{"formula": "interstitial F at the coincidence interface of Si-terminated NiSi2(111) with Ti-terminated TiN(111)", "case": "one impurity atom per 0.88 nm², near-coincidence match of 7:12 surface cells, in-plane rotation 10.9°, misfit accommodated by straining TiN -2.8% and -2.8%", "xc": "RPBE", "remark": "not checked against measurements; an idealized interface, with no sites tried inside the TiN", "segregation energy of the most favorable segregation site, with respect to an interstitial site in bulk NiSi2 (negative for binding) [eV]": -2.26}
{"formula": "interstitial F at the metastable form of the coincidence interface of Si-terminated NiSi2(111) with O-terminated α-quartz SiO2(0001)", "case": "energetically preferred interstitial site, solute coverage of one atom per 0.88 nm², surface unit cells matched 7:4, relative rotation 19.1°, 2.4% and 2.4% strain on SiO2", "xc": "r2SCAN", "remark": "not checked against measurements; an idealized interface, with no sites tried inside the SiO2; the partner has distorted; the clean interface may be only metastable", "solute segregation energy from a bulk interstitial position in NiSi2 (negative for binding) [eV]": -4.01}
{"formula": "interstitial O solute at the [001] Σ5 (310) symmetric tilt grain boundary in C1 NiSi2", "case": "one impurity atom per 0.92 nm²", "xc": "r2SCAN", "remark": "not checked against measurements", "segregation energy of the most favorable segregation site, with respect to an interstitial site in bulk NiSi2 (negative for binding) [eV]": -1.72}
{"formula": "interstitial H at the Si-terminated NiSi2(111) ∥ Ta-terminated WC-prototype TaN(0001) coincidence interface", "case": "one impurity atom per 0.88 nm², near-coincidence match of 7:12 surface cells, in-plane rotation 10.9°, misfit accommodated by straining TaN -1% and -1%", "xc": "r2SCAN", "remark": "not checked against measurements; an idealized interface, with no sites tried inside the TaN", "segregation energy of the most favorable segregation site, with respect to an interstitial site in bulk NiSi2 (negative for binding) [eV]": -1.95}